Computed values

According to r2SCAN, GaNi3Ge3 (R-3) has a real part of the dielectric function at 633 nm of 1.3 and an Im(ε) at 633 nm of 22.

At the r2SCAN+U level, Fr2CeF6 (P-3m1) shows a formation energy of -3.58 eV atom⁻¹.

At the r2SCAN level, IrTeSe2 (P1) shows a 11 component of the elastic stiffness tensor in Voigt notation of 76.5 GPa, a 12 component of the elastic stiffness tensor in Voigt notation of 23.6 GPa, a 13 component of the elastic stiffness tensor in Voigt notation of 32.0 GPa, a 22 component of the elastic stiffness tensor in Voigt notation of 154 GPa, a 23 component of the elastic stiffness tensor in Voigt notation of 32.9 GPa and a 33 component of the elastic stiffness tensor in Voigt notation of 114 GPa.

At the r2SCAN level, PtCuSbS2 (Cmc21) shows an average Cu Bader charge of 0.57 e, an average Pt Bader charge of -0.28 e, an average Sb Bader charge of 1.01 e and an average S Bader charge of -0.65 e.

According to HSE06, K2NiRh3F12 (R-3m) has a calculated band gap of 0.00 eV.

According to r2SCAN, AlZn2AuBa (Imm2) has an unscreened free-carrier plasma energy ħω_p of 4.62 eV, a smallest eigenvalue of the unscreened plasma frequency tensor of 4.06 eV, a ħω of the lowest plasmon of 9.87 eV, a plasmonic quality factor −ε_1/ε_2 at 633 nm of 0.46, a total solar absorptance of an opaque surface of 35 % and a luminous transmittance of a 10 nm thick film of 26 %.

According to r2SCAN, MoNb2Ta3 (P21/m) has a V_zz at the Mo nucleus of 1.34 ×10²¹ V/m², an EFG asymmetry (Mo) of 0.99, a magnitude of the Mo quadrupole coupling constant of 0.711 MHz and a highest-frequency Mo NQR line of 0.188 MHz.

According to r2SCAN, Zn3Ta4Y2C3 (C2/c) has a V_zz at the Y nucleus of 8.74 ×10²¹ V/m² and an EFG asymmetry (Y) of 0.25.